First-principles data

| compound | symmetry | system | functional | remark | result |
|---|---|---|---|---|---|
| reaction step from MoO2Cl2* and SiH3* to MoO2Cl* and SiH3Cl* on the Mo(110) facet | - | - | rev-vdW-DF2 | this method puts whole depositions too far uphill | reaction energy (each species adsorbed separately) 0.61 eV |
| gaseous ReBr3 | - | - | PBE0-D3(BJ) | - | Re-Br distance (centre to ligand) 2.383 Å; intrinsic atomic orbital charge on the central Re 0.94 e; Bader charge on the central Re 1.25 e |
| gas-phase reaction Co(tmeda)Cl2 → Co(tmeda)Cl + Cl | - | tmeda: tetramethylethylenediamine | a collision-limit estimate on r2SCAN-D4//PBE0-D3(BJ) with Lindemann falloff | not checked against measurements | log10 of an upper bound on the rate constant in s⁻¹ (300 °C, in 100 Pa of N2) -20.2 |
| wurtzite-structure GaN containing 16.7 at.% calcium and 8.33 at.% tantalum relative to total cations | - | fully relaxed Ga36Ca8Ta4N48 supercell, one special quasi-random structure | r2SCAN+rVV10 | this method missed its lab check | optical permittivity perpendicular to c 5.77; optical permittivity along c 5.87 |
| α-cristobalite SiO2(101) at a surface fluorine density of 4.9 nm⁻² | - | ligand transfer F* + AlCl(CH3)2 → Cl* + AlF(CH3)2, which hands Cl to a top Si atom (originally bonded to 3 O and 1 F), 1.63 nm^2 surface supercell | rev-vdW-DF2//r2SCAN+rVV10 | not checked against measurements | adsorption energy before reaction (negative if bound) -0.46 eV; reaction energy (from the separated reactants to the separated products) 0.24 eV |
| gas-phase reaction Cu(OtBu) → Cu(OH) + Me2C=CH2 | - | - | CCSD(T)//PBE0-D3(BJ) | not checked against measurements; a large T1 diagnostic | reaction enthalpy at 298 K 69.0 kJ/mol |
| IGZO (InGaZnO4) | P2/m, No. 10 | Si_Ga–Zn_Ga center, cation-ordered structure, lowest-energy configuration for each charge state | DFT-HSE06 | not checked against measurements | lowest principal value of the elastic dipole (positive if it expands the crystal) (charge 0) -2.7 eV; middle principal value of the elastic dipole (positive if it expands the crystal) (charge 0) -1.8 eV; highest principal value of the elastic dipole (positive if it expands the crystal) (charge 0) 3.4 eV |
| reaction Al(CH3CH(CH2)CH3)2(Cp)* → Al(CH3CH(CH2)CH3)(Cp)* + CH3CH(CH2)CH3* on Al-terminated Al3Ti(110) | - | - | harmonic transition-state theory on RPBE//rev-vdW-DF2 | the path may rise further; only an estimate, as no saddle converged | log10 of the backward rate constant in s⁻¹ (300 °C, per site at unit coverages) 0.9; log10 of the reaction probability per collision from the gas (300 °C) -17.9 |
| Mo self-diffusion along the coincidence interface of Mo(110) with Ti-terminated TiN(111) | - | matched at 14:13 surface cells, rotated by 0.8°, TiN strained by 0.2% and -2.7% | RPBE | the same calculation in r2SCAN missed its lab check; an idealized interface | activation energy including any defect formation (along [-111]) 3.49 eV; activation energy including any defect formation (along [1-12]) 3.49 eV; activation energy in the easiest direction minus the bulk's -0.47 eV |
| formation of cyclo[CH(SiI)CHCHCHCH]* and I* from cyclo[CH(SiI2)CHCHCHCH]* on the Si termination of PtSi(011) (lattice constants b < a < c) | - | - | rev-vdW-DF2 | - | Si-I distance in the transition state (breaking bond) 3.03 Å; magnitude of the transition state's imaginary frequency (rigid slab) 59 cm-1; net Bader charge on the adsorbate in the transition state -0.96 e; zero-point correction to the forward barrier -0.03 eV |
| non-crystalline HfO2 with 6.7 surface OH groups per square nanometer | - | reaction [C4H9S]* + Hf(NEtMe)4 → NEtMe* + [C4H9S]Hf(NEtMe)3 (Hf(NEtMe)4 = tetrakis(ethylmethylamido)hafnium) at a full inhibitor layer of butanethiol (bound by BuSH + OH* → C4H9S* + H2O; 3.3 per nm²), less one molecule per cell,, simulation cell cross-section 1.19 nm² | r2SCAN+rVV10 | not checked against measurements; an unconfirmed saddle; one patch of a glass that a learned potential made | transition-state energy (relative to the separated reactants) 0.36 eV; activation barrier (from the adsorbed state) 1.50 eV |
| tantalum nitride (TaN) | Fm-3m, No. 225 | (111)[11-2] shear loading, all other σ_ij = 0 | DFT-r2SCAN | this method missed its lab check; in r2SCAN the structure is unstable, or nearly so, even before it's strained; earlier instabilities weren't tested | ideal shear strength (first peak of the true stress) 8.10 GPa; ratio of the ideal strength to the shear modulus 0.077 |
| interstitial oxygen in amorphous indium gallium oxide (In:Ga = 1:5) | - | at a site where it rests at charge 0 as a peroxide ion, with O bonded to Ga at 1.88 Å, Ga at 1.96 Å, and O bonded to Ga at 1.87 Å | HSE06 (relaxed in HSE06) | a learned potential made the glass; not checked against measurements, and a related check on crystals missed; the RPA puts such levels lower in energy; one site in one model | transition level below conduction band (0/-2) 1.21 eV |
| α-alumina | - | Si_Al–Va_O center, charge 0, spin 1/2, about C1 symmetry, nucleus: O with 1 Si at 1.78 Å and 3 Al at 1.86 to 2.03 Å, 1.78 Å from the atom with the most spin | r2SCAN on HSE06 geometries | this charge is never the stable one | quadrupole coupling eQVzz/h of ¹⁷O 3.03 MHz; net spin on the atom (in its Voronoi cell) 0.024 electrons |
| the gas-phase dissociative electron attachment e⁻ + IrF2(NH2) → IrF(NH2) + F⁻ | - | - | r2SCAN-D4//ωB97X-D3(BJ) | not checked against measurements; a ground state's spin is unsure | thermochemical threshold energy at 0 K 0.62 eV |
| copper at the coincidence-lattice interface of molybdenum (110) with the (0001) face of β-phase Si3N4 | - | solute coverage 1 atom per 1.05 nm², 15:2 coincidence cell, 19.5° rotation, Si3N4 strained 3.6% and 1.5% | RPBE | not checked against measurements; an idealized interface, with no sites tried inside the Si3N4 | segregation energy from a substitutional site in bulk Mo (negative if bound) (most stable site) -1.13 eV |
| InMe3 adsorbed on Si(111), with one H on each top Si atom | - | coverage 0.87 per nm², intact | RPBE-D3//r2SCAN+rVV10 | not checked against measurements | adsorption energy (negative if bound) -0.39 eV |
| gas-phase reaction SiH3CH2CHCH2 → CH3CHCH2 + SiH2 | - | - | ωB97M(2)//PBE0-D3(BJ) | not checked against measurements | reaction enthalpy at 298 K 225.1 kJ/mol |
| ZrO2 (polar orthorhombic Pca2₁) doped with Sr on 3.12% of the cation sublattice and charge-balanced by vacancies on 1.56% of O sites | - | zero stress, single Zr31SrO63 SQS, homogeneous polarization switching via Pbcm, O ions crossing the cation planes | r2SCAN+rVV10 | not checked against measurements | switching barrier 128.0 meV per formula unit; energy of the reversed state relative to the start, with the dopants left in place -0.1 meV per formula unit; spontaneous polarization (half the charge switched along c) 64.5 μC/cm² |
| amorphous In-Ga-Zn oxide (In:Ga:Zn = 1:1:4) | - | Zn atom (with a share of the trapped electrons; neighbours O at 1.93 and 2.03 Å; nearest metal Zn at 2.42 Å; 1.53 Å from the defect) at an O vacancy (charge 0; the missing O was bonded to 1 In and 3 Zn; nearest metals Zn at 1.5 Å, Zn at 1.7 Å, Zn at 1.8 Å, In at 2.3 Å and Zn at 3.3 Å) | r2SCAN ΔSCF | not checked against measurements; a learned potential made the glass | core-level Zn 2p binding-energy shift (relative to its element's mean in the defect-free film) 0.81 eV |
| gas-phase reaction InMe2I → InMeI + Me | - | - | r2SCAN-D4//PBE0-D3(BJ) | not checked against measurements | bond dissociation enthalpy at 298 K 229.4 kJ/mol |
| the aqueous cleavage of the Si-O bond of Si(CH(CH3)2)(OH)2-OSiH3 (a cluster model of a low-k film or a silane's monolayer) by HF with H3O⁺ | - | 3 further explicit waters, etchant at 1 mol/L, its parts already together, associative path | LC-ωPBE-D3(BJ)/SMD//B3LYP-D4 | this method missed its lab check; in ωB97M-V/SMD it lies below a neighboring minimum, so is no barrier from that side | Gibbs energy of the fourth transition state relative to the separated reactants (Si-O breaks, 25 °C) 49.9 kJ/mol |
| tetragonal (P42/nmc) Hf0.5Zr0.5O2 with Nb on 12.5% of the cation sites and compensating vacancies on 3.12% of the cation sites | - | stress-free, one quasi-random Zr14Hf13Nb4O64 cell | r2SCAN+rVV10 | not checked against measurements; the tetragonal cell is distorted, and is tetragonal only on average | mean optical permittivity 5.06 |
| In-Ga-Zn oxide (amorphous, 4:1:1 metal atomic ratio) | - | Ga atom (bonded to 4 O; to 5 O without the defect; 2.85 Å from the defect) at interstitial H (charge +1; as a hydroxyl; nearest metals Ga at 2.4 Å, In at 2.7 Å, In at 2.7 Å, Ga at 2.9 Å and Ga at 3.1 Å) | HSE06 on r2SCAN geometries | such values missed their lab check; a learned potential made the glass | quadrupole coupling C_Q of ⁷¹Ga 18.7 MHz |